formula, case, theory, remark, "polarization jump across the domain wall, O kept within its cation tetrahedron [μC cm⁻²]"
180° (010) wall between ferroelectric domains of Pca21 orthorhombic ZrO2, "with the tetragonal pattern reversed and the polar layers shifted by half a cell, strained across the polar axis by -3% along a and 0% along b", DFT-r2SCAN, not checked against measurements, 112.8
the 180° domain wall on (010) in polar orthorhombic (Pca21) HfO2, "with the tetragonal pattern reversed and the polar layers shifted by half a cell, at -1% biaxial strain across the polar axis", DFT-PBEsol, not checked against measurements, 114.8